Simulation summary

Calculations on AlGaPAs (Pmm2) (superlattice, 1/1 stacking) with DFT-PBEsol yield a ρ of 3.910 g/cm^3, an average distance from each atom to its closest neighbor of 2.394 Å, an a-axis length of 3.933 Å, a b-axis length of 3.935 Å, a lattice parameter c of 5.560 Å and a mean interatomic distance between gallium and its 4 nearest neighbouring atoms of 2.408 Å.
Calculations on Cu3Ga (P63/mmc) with DFT-PBE yield a ρ of 8.443 g/cm^3, an average distance from each atom to its closest neighbor of 2.613 Å, an a-axis length of 5.265 Å, a lattice parameter c of 4.265 Å and a mean interatomic distance between gallium and its 12 nearest neighbouring atoms of 2.630 Å.
With DFT-PBE, we obtain for Cd₃ZnS₂TeSe (Pm) (superlattice, 1/1 stacking) a ρ of 5.029 g/cm^3, an average distance from each atom to its closest neighbor of 2.520 Å, an a-axis length of 7.410 Å, a b-axis length of 4.293 Å, a lattice parameter c of 7.427 Å and an angle β between the conventional lattice vectors a and c of 109.8 °.
Calculations on NbW (P4/mmm) (3 + 3 superlattice) with DFT-PBE yield a ρ of 13.51 g/cm^3, an average distance from each atom to its closest neighbor of 2.794 Å, an a-axis length of 3.231 Å, a lattice parameter c of 9.777 Å, a mean interatomic distance between tungsten and its 8 nearest neighbouring atoms of 2.782 Å and a mean interatomic distance between niobium and its 8 nearest neighbouring atoms of 2.831 Å.
With DFT-PBE, we obtain for SiGe (I4̄m2) (superlattice, 3/3 stacking) a ρ of 3.783 g/cm^3, an average distance from each atom to its closest neighbor of 2.418 Å, an a-axis length of 3.978 Å, a lattice parameter c of 16.76 Å, a mean interatomic distance between silicon and its 4 nearest neighbouring atoms of 2.406 Å and a mean interatomic distance between germanium and its 4 nearest neighbouring atoms of 2.455 Å.
Calculations on Hg₂Zn₂TeSSe₂ (R3m) (superlattice, 2/2 stacking) with DFT-PBEsol yield a ρ of 6.779 g/cm^3, an average distance from each atom to its closest neighbor of 2.493 Å, an a-axis length of 4.173 Å, a lattice parameter c of 82.81 Å, a mean interatomic distance between sulfur and its 4 nearest neighbouring atoms of 2.496 Å and a mean interatomic distance between tellurium and its 4 nearest neighbouring atoms of 2.721 Å.
With DFT (r2SCAN), we obtain for AlSbO3 (Pm-3m) a ρ of 6.322 g/cm^3, an average distance from each atom to its closest neighbor of 2.017 Å, an a-axis length of 3.725 Å and a mean interatomic distance between antimony and its 12 nearest neighbouring atoms of 2.634 Å.
Calculations on Ta₂CuAgS₄ (P3m1) (superlattice, 1/1 stacking) with DFT-PBE yield a ρ of 7.894 g/cm^3, an average distance from each atom to its closest neighbor of 2.393 Å, an a-axis length of 3.365 Å, a lattice parameter c of 14.19 Å, a mean interatomic distance between copper and its 4 nearest neighbouring atoms of 2.316 Å and a mean interatomic distance between silver and its 4 nearest neighbouring atoms of 2.672 Å.
With DFT (r2SCAN), we obtain for niningerite (MgS) a ρ of 2.671 g/cm^3, an average distance from each atom to its closest neighbor of 2.597 Å, an a-axis length of 5.195 Å and a mean interatomic distance between sulfur and its 6 nearest neighbouring atoms of 2.597 Å. Experiment gives it a density of 2.68 g/cm³ (cubic, theoretical density) and a = 5.19 Å (cF8).
With DFT-PBEsol, we obtain for MgZnCd₂O₄ (P4̄m2) (superlattice, 2/2 stacking) a ρ of 5.646 g/cm^3, an average distance from each atom to its closest neighbor of 2.037 Å, an a-axis length of 3.376 Å, a lattice parameter c of 19.54 Å, a mean interatomic distance between zinc and its 4 nearest neighbouring atoms of 1.986 Å and a mean interatomic distance between magnesium and its 4 nearest neighbouring atoms of 1.985 Å.
With DFT (r2SCAN), we obtain for CdHg₂Zn₃S₆ (Cm) a ρ of 5.534 g/cm^3, an average distance from each atom to its closest neighbor of 2.386 Å, an a-axis length of 6.878 Å, a b-axis length of 11.92 Å, a lattice parameter c of 6.990 Å and an angle β between the conventional lattice vectors a and c of 109.1 °.
With DFT-PBE, we obtain for TiN (P6₃/mmc) a ρ of 5.355 g/cm^3, an average distance from each atom to its closest neighbor of 2.127 Å, an a-axis length of 2.941 Å, a lattice parameter c of 5.123 Å and a mean interatomic distance between titanium and its 6 nearest neighbouring atoms of 2.127 Å. When TiN (face-centred cubic, Fm-3m) is measured, the density is 5.43 g/cm³.
With DFT-PBEsol, we obtain for CsRbSnCl6 (R-3m) (2 + 2 superlattice) a ρ of 3.420 g/cm^3, an average distance from each atom to its closest neighbor of 2.706 Å, an a-axis length of 7.231 Å, a lattice parameter c of 35.37 Å, a mean interatomic distance between rubidium and its 12 nearest neighbouring atoms of 3.607 Å and a mean interatomic distance between cesium and its 12 nearest neighbouring atoms of 3.623 Å.
Calculations on AlInGa₂Sb₄ (Pc) (superlattice, 2/2 stacking) with DFT-PBEsol yield a ρ of 5.292 g/cm^3, an average distance from each atom to its closest neighbor of 2.669 Å, an a-axis length of 7.232 Å, a b-axis length of 8.784 Å, a lattice parameter c of 7.590 Å and an angle β between the conventional lattice vectors a and c of 90.00 °.
With DFT-PBEsol, we obtain for CsRbAu₂Te₂ (Pmm2) (superlattice, 1/1 stacking) a ρ of 6.469 g/cm^3, an average distance from each atom to its closest neighbor of 2.962 Å, an a-axis length of 5.282 Å, a b-axis length of 5.823 Å, a lattice parameter c of 7.240 Å and a mean interatomic distance between rubidium and its 12 nearest neighbouring atoms of 3.900 Å.
Calculations on SnGe₃TeSe₂S (Pm) (superlattice, 2/2 stacking) with rev-vdW-DF2 yield a ρ of 5.390 g/cm^3, an average distance from each atom to its closest neighbor of 2.602 Å, an a-axis length of 4.532 Å, a b-axis length of 3.971 Å, a lattice parameter c of 22.40 Å and an angle β between the conventional lattice vectors a and c of 90.19 °.
Calculations on Sc2AlGaN4 (P3m1) (2 + 2 superlattice) with DFT-PBEsol yield a ρ of 4.021 g/cm^3, an average distance from each atom to its closest neighbor of 1.962 Å, an a-axis length of 3.342 Å, a lattice parameter c of 20.72 Å, a mean interatomic distance between aluminum and its 4 nearest neighbouring atoms of 1.960 Å and a mean interatomic distance between gallium and its 4 nearest neighbouring atoms of 1.990 Å.
With DFT (LDA), we obtain for BaSrPt₂As₂ (P3̄m1) (superlattice, 3/3 stacking) a ρ of 8.913 g/cm^3, an average distance from each atom to its closest neighbor of 2.746 Å, an a-axis length of 4.241 Å, a lattice parameter c of 27.45 Å, a mean interatomic distance between strontium and its 12 nearest neighbouring atoms of 3.285 Å and a mean interatomic distance between barium and its 12 nearest neighbouring atoms of 3.418 Å.
Calculations on CdI2-type HfS₂ with PBE+D3(BJ) yield a ρ of 6.229 g/cm^3, an average distance from each atom to its closest neighbor of 2.541 Å, an a-axis length of 3.605 Å, a lattice parameter c of 5.746 Å and a mean interatomic distance between sulfur and its 3 nearest neighbouring atoms of 2.541 Å. Measurements on it find a density of 6.03 g/cm³ (hexagonal, theoretical density) and a = 3.63, c = 5.86 Å (hexagonal).
With DFT-PBEsol, we obtain for Mg₂SnSiO₆ (R3) a ρ of 4.924 g/cm^3, an average distance from each atom to its closest neighbor of 1.878 Å, an a-axis length of 5.051 Å, a lattice parameter c of 13.34 Å and a mean interatomic distance between magnesium and its 3 nearest neighbouring atoms of 2.018 Å.
Calculations on BaSrTi2O6 (P4/mmm) (1 + 1 superlattice) with DFT (r2SCAN) yield a ρ of 5.589 g/cm^3, an average distance from each atom to its closest neighbor of 2.130 Å, an a-axis length of 3.956 Å, a lattice parameter c of 7.909 Å, a mean interatomic distance between barium and its 12 nearest neighbouring atoms of 2.827 Å and a mean interatomic distance between strontium and its 12 nearest neighbouring atoms of 2.768 Å.
With rev-vdW-DF2, we obtain for Sn₂SeS (Pmc2₁) a ρ of 5.542 g/cm^3, an average distance from each atom to its closest neighbor of 2.693 Å, an a-axis length of 4.110 Å, a b-axis length of 4.414 Å, a lattice parameter c of 11.51 Å and a mean interatomic distance between tin and its 3 nearest neighbouring atoms of 2.744 Å.
With DFT-PBEsol, we obtain for FeSeS (P2₁2₁2) (superlattice, 2/2 stacking) a ρ of 6.366 g/cm^3, an average distance from each atom to its closest neighbor of 2.236 Å, an a-axis length of 4.565 Å, a b-axis length of 5.531 Å, a lattice parameter c of 6.895 Å and a mean interatomic distance between sulfur and its 4 nearest neighbouring atoms of 2.279 Å.
Calculations on LiCuTa2O6 (R32) (1 + 1 superlattice) with DFT-PBEsol yield a ρ of 8.166 g/cm^3, an average distance from each atom to its closest neighbor of 1.969 Å, an a-axis length of 5.173 Å, a lattice parameter c of 13.91 Å, a mean interatomic distance between lithium and its 3 nearest neighbouring atoms of 1.950 Å and a mean interatomic distance between copper and its 3 nearest neighbouring atoms of 1.981 Å.